DFT results

[HISS] ScGeO, thin (100)-oriented layer, ~7 Å thick, indexed on the ordered crystal's axes, outermost Sc replaced by Bi (remark: doubtful): work function = 4.4 eV
[r²SCAN] Mg3Ir2RhGa3 [P-62m]: volume = 15 Å³/atom
[HSE06] (110)-oriented NaBaHgBi surface [F-43m, cubic], slab thickness = 8.5 Å: electron affinity = 3.0 eV
[PET-MAD-S 1.6+D3(BJ) (machine-learned potential)] ScIn₂Ga₂N₅ [Cm, monoclinic]: bulk modulus = 157 GPa
[r²SCAN] strontium oxyorthosilicate [P4/ncc, tetragonal], In-on-Sr substitution (6-fold site), sublattice concentration 1/12: net spin moment of the cell = 1 μB, largest spin moment on one atom = 0.179 μB
[HSE06] (100)-oriented strontium dioxide surface [Immm, orthorhombic], slab thickness = 14.7 Å: mean distance to the nearest neighbour = 1.820 Å, distance between the film's outermost nuclei = 12.51 Å, shortest distance between two atoms = 1.466 Å
[vdW-DF2] Sc5IrNi4 [P4/mmm], (110) surface, 4.4 Å film (remark: doubtful): density of states within about 0.2 eV of the Fermi level = 0.811 states/eV per atom
[r²SCAN] Sr₃CaRh₂Ag₂N₂ [Fmmm, orthorhombic]: transverse speed of sound in a polycrystal = 2.497 km/s, elastic Debye temperature = 298.2 K
[N12] La₅As₄Bi [R-3m, rhombohedral]: density of states within about 0.2 eV of the Fermi level = 0.188 states/eV per atom
[optB86b-vdW+SOC] UCuSb2 [P4/nmm], (100) surface, 4.3 Å film: net magnetic moment = 0.3 μB/atom
[r²SCAN] vanadia [Fdd2, orthorhombic], neutral O vacancy (site 2 of 3), periodic cell with 28 atoms: mean outward shift of the defect site's first shell of neighbours = -0.226 Å, largest shift of a host atom = 0.511 Å
[r²SCAN] ZrMoSi [Fmmm]: calculated band gap = 0.0 eV
[HSE06+D3] Na₂HfI₆ [R-3, rhombohedral], 2D form, 1L: electron affinity = 3.8 eV
[HSEsol] BeZnS2 [Cm], (11-20) surface, 7.2 Å film: electron affinity = 2.8 eV
[r²SCAN] ZrIrCoZn [F-43m, cubic], Fe-on-Ir substitution, sublattice concentration 1/8 (remark: doubtful: a missing or small moment may come from starting with too little spin, or none): density of states within about 0.4 eV of the Fermi level = 0.316 states/eV per atom
[GGA-PBEsol] Ag₂Cu₂TiS₄ [I-42m, tetragonal], Al-on-Ti substitution, sublattice concentration 1/4 (remark: doubtful): substitution energy = 2.6 eV
[r²SCAN] RbKAuSb [Amm2, orthorhombic], Zn-on-Au substitution, sublattice concentration 1/8: lattice constant a = 6.818 Å, lattice constant b = 10.78 Å, lattice constant c = 7.916 Å, mean distance from the doped site to its 2 nearest neighbours = 2.557 Å, change in volume per atom = 0.633 %
[r²SCAN] KCuO2, (100) film, about 9 Å thick, with Na for the outermost K: ionization energy = 4.8 eV
[GGA-PBEsol] (111)-oriented Ca₂RuH₆ surface [Fm-3m, cubic], slab thickness = 12.3 Å: surface energy = 0.6 J/m2
[r2SCAN+rVV10] germanium(II) oxide [Imm2, orthorhombic], 2D form, number of layers: 4: mean electron effective mass = 0.65 m_e
[PBEsol+DMFT] MoGaO3 [C2/c] (remark: not the ground state): largest lasting moment of a d shell in the paramagnet = 2.779 μB, largest instantaneous moment of a d shell = 2.939 μB
[BEEF-vdW] TiRe₃Pd₁₀Cu₂ [Pmmm, orthorhombic]: density of states within about 0.4 eV of the Fermi level = 1.027 states/eV per atom, spin polarisation near the Fermi level = 2.44 %, largest spin moment on one atom = 2.278 μB
[HSE06] Ta₂Mo₄BC₃ [Amm2, orthorhombic] (remark: doubtful: it includes the strain energy of another functional's geometry): formation energy = 0.1 eV/atom
[GGA-PBEsol] Nb5WMn4 [P4/mmm], (110) surface, 8.7 Å film: mean distance to the nearest neighbour = 2.562 Å, distance between the film's outermost nuclei = 6.656 Å, shortest distance between two atoms = 2.472 Å
[PBE0] Y2C3N6 [C2/m]: calculated widest gap near the Fermi level = 4.340 eV, calculated gap between filled and empty levels = 4.340 eV
[HSEsol] (100)-oriented FePt₄Ni₃ surface [I4/mmm, tetragonal], slab thickness = 9.5 Å: calculated band gap = 0.0 eV
[rVV10] Sb₂Se₂Te [R3m, rhombohedral], S-on-Te substitution, sublattice concentration 1/7: substitution energy = -0.2 eV
[r²SCAN] La₄Sc, thin (110)-oriented layer, around 8 Å thick, {100} surface in the parent cubic setting, substitutional Lu on the outermost La sites: work function = 2.8 eV
[GGA-PBEsol] La3GeSe2 [Immm], neutral Se interstitial, 30-atom cell, from the pure elements: formation energy = 0.3 eV
[LDA] Co₂NiAl [P4/mmm, tetragonal], neutral Co-on-Ni antisite, periodic cell with 32 atoms: density of states within about 0.4 eV of the Fermi level = 1.328 states/eV per atom, spin polarisation near the Fermi level = -51.58 %, net spin moment of the cell = 21.86 μB, largest spin moment on one atom = 1.212 μB
[r2SCAN+rVV10] Ga₅Al₃Se₄S₄ [P3m1, trigonal], P-on-S substitution (site 1 of 4), sublattice concentration 1/12 (remark: doubtful: it includes the strain energy of another functional's geometry): substitution energy = 2.1 eV
[vdW-DF2] (10-10)-oriented Sr₂Au₃Al₆ surface [P-62m, hexagonal], slab thickness = 6.9 Å (remark: doubtful: it includes the strain energy of another functional's geometry): surface energy = 1.0 J/m2